unsupported 6-cation-layer ZrO<sub>2</sub> (110) slab cleaved from the tetragonal P42/nmc phase, top and bottom surfaces each with 2 H<sub>2</sub>O added per 26 Å², Miller indices of the 3.6 × 3.6 × 5.2 Å cell / LDA on r2SCAN+rVV10 geometries (remark: the same calculation in r2SCAN+rVV10 missed its lab check) / surface energy γ (mean of both faces, relative to the crystal and free H2O at 0 K): -0.63 J/m² / adsorption energy per H<sub>2</sub>O relative to the bare film (negative if favorable): -2.295 eV